B31 nickel monosilicide, vacancy-mediated germanium diffusion on the silicon sublattice, path: the lowest for long-range travel along one line / DFT (PBEsol) (remark: not checked against measurements) / E_mig 1.62 eV
hexagonal close-packed ruthenium metal, vacancy-mediated tin diffusion on the ruthenium sublattice, path: the lowest for long-range travel / DFT (PBEsol) / E_mig 2.68 eV
3C-SiC (F-43m), Ge migration by the interstitial mechanism, path: the lowest for long-range travel, charge +4 / DFT (r2SCAN) (remark: not checked against measurements) / E_mig 4.01 eV / activation volume for migration (positive when the barrier increases with pressure) 3.6 Å3 / biaxial strain sensitivity of the activation energy for migration, (001) plane, tension positive, signed minimum over orientations -215 meV/% / rate of change of the diffusion barrier with equibiaxial tensile strain in the (001) plane, highest value over orientations 5 meV/% / minimum strain derivative of the migration barrier over orientations, uniaxial stress along [110] (tensile strain positive) -144 meV/% / largest (most positive) strain coefficient of the migration energy among orientations, under uniaxial tension along [110] 9 meV/%
zincite (zinc(II) oxide), interstitial hydrogen diffusion, path: the lowest for long-range travel, charge +1 / DFT (PBEsol) (remark: not checked against measurements) / E_mig 0.58 eV
diffusion of the interstitial H in bulk diamond-cubic Si, net charge +1 e / DD-PBE0 (remark: not checked against measurements; no finite-size charge correction) / E_mig 0.46 eV
ZrAl intermetallic (Cmcm), V(Zr) center / DFT (PBEsol) (remark: the same calculation in r2SCAN missed its lab check on diffusion in compounds; its lowest form is Al vacancy plus Al on Zr's site) / migration energy Em (∥ c) 1.66 eV / activation energy for diffusion along c (formation + migration), stoichiometric crystal at 300 °C 4.42 eV / c-direction migration barrier Em (reference: lowest metastable intermediate on the path) 1.45 eV
silicon vacancy on the Si/Ti-terminated (10-11) face of Ti5Si3 in the Mn5Si3 structure, bulk-terminated, minimum-surface-energy termination / RPBE (remark: the same calculation in r2SCAN missed its lab check on pure metals' adatoms; a lower path may exist; uses lower magnetic states in which it wasn't relaxed) / Em (∥ [010]) 1.97 eV / Arrhenius activation energy for diffusion (formation + migration) in direction [010], stoichiometric material at 300 °C 2.31 eV / Em (⊥ [010]) 1.98 eV / total activation energy of diffusion (E_form + E_mig), direction perpendicular to [010], stoichiometric crystal at 300 °C 2.31 eV
HfZrO4 (Pc), Li migration by the interstitial mechanism, an ordered alloy, path: the lowest for long-range travel along one line, charge +1 / hybrid DFT (HSE06) (remark: not checked against measurements) / E_mig 1.20 eV
Mo (molybdenum) (Im-3m), vacancy-mediated silver diffusion, replacing molybdenum, with a molybdenum-site vacancy as its partner / DFT (r2SCAN) (remark: not checked against measurements) / activation energy for migration in three dimensions 1.40 eV / peak energy of the highest impurity–vacancy exchange step, measured from the most strongly bound impurity–vacancy pair 0.62 eV / binding energy of the solute–vacancy pair (positive values mean binding) 0.56 eV
monoclinic hafnia, vacancy-mediated carbon diffusion on the oxygen sublattice, path: the lowest for long-range travel along one line, charge 0 / DFT (PBEsol) (remark: not checked against measurements) / E_mig 2.74 eV / activation volume for migration (positive when the barrier increases with pressure) 11.5 Å3 / biaxial strain sensitivity of the activation energy for migration, (001) plane, tension positive 32 meV/% / strain sensitivity of the diffusion (migration) barrier, ∂Em/∂ε, uniaxial stress along [100], tension positive -192 meV/%
aluminum adatom on the mixed aluminum–copper-terminated (100) face of CuAl in the C2/m structure, ideal truncation of the bulk, most favorable termination, lattice angle β = 125° / DFT (r2SCAN) (remark: this method missed its lab check on pure metals' adatoms; this ideal face wouldn't be stable in equilibrium) / Em (∥ [0-10]) 0.31 eV / Arrhenius activation energy for diffusion (formation + migration) in direction [0-10], stoichiometric material at 300 °C 0.71 eV
ZrN (zirconium mononitride) (Fm-3m), vacancy-mediated ruthenium diffusion, replacing zirconium, with a zirconium-site vacancy as its partner / DFT (r2SCAN) (remark: not checked against measurements; a lower path may be missing; activation energies built on it missed their lab check) / activation energy for migration in three dimensions 2.70 eV / peak energy of the highest impurity–vacancy exchange step, measured from the most strongly bound impurity–vacancy pair 2.70 eV
ZrC (zirconium monocarbide) (Fm-3m), vacancy-mediated copper diffusion, replacing zirconium, with a zirconium-site vacancy as its partner / DFT (r2SCAN) (remark: not checked against measurements; a lower path may be missing; activation energies built on it missed their lab check) / activation energy for migration in three dimensions 4.04 eV / peak energy of the highest impurity–vacancy exchange step, measured from the most strongly bound impurity–vacancy pair 1.84 eV
Hf vacancy on Si-terminated C49 HfSi2(021), ideal bulk-truncated surface / DFT (r2SCAN) (remark: this method missed its lab check on pure metals' adatoms; its lowest form is Si vacancy plus Hf vacancy plus Si adatom; a lower path may exist; a lower form of the defect may exist; another, rearranged cut of this plane is lower; this ideal face wouldn't be stable in equilibrium) / Em (∥ [100]) 2.94 eV / Arrhenius activation energy for diffusion (formation + migration) in direction [100], stoichiometric material at 300 °C 3.92 eV / saddle-point energy for migration along [100] relative to the path's lowest metastable state 2.23 eV / transition state energy ETS along [100] with the unreconstructed defect as the energy zero 2.65 eV / Em (⊥ [100]) 3.49 eV / total activation energy of diffusion (E_form + E_mig), direction perpendicular to [100], stoichiometric crystal at 300 °C 4.48 eV
diffusion of the Si self-interstitial along the coincidence interface of Si-terminated CoSi2(111) with β-Si3N4(0001), domain-matched at 4:1 surface unit cells, 0° twist, Si3N4 carrying strains of -1.2% and -1.2% / DFT (r2SCAN) (remark: this method missed its lab check; an idealized interface; the defect's lowest form includes an antisite, and might come apart) / activation energy for migration along [-101] 2.43 eV / activation energy for migration along [1-21] 2.43 eV / excess migration barrier over bulk for the easiest direction -0.60 eV / migration barrier in the easiest direction minus the bulk's, plus the segregation energy -1.28 eV
YSi (yttrium monosilicide) (Cmcm), Y on Si's site paired with one Si vacancy / DFT (r2SCAN) (remark: this method missed its lab check on diffusion in compounds; uses lower magnetic states in which it wasn't relaxed) / a-axis diffusion barrier 3.48 eV / total activation enthalpy of diffusion along [100], ΔHf + ΔHm, at stoichiometry and 300 °C 8.73 eV / migration energy Em (∥ c) 2.48 eV / activation energy for diffusion along c (formation + migration), stoichiometric crystal at 300 °C 7.72 eV / c-direction migration barrier Em (reference: lowest metastable intermediate on the path) 1.10 eV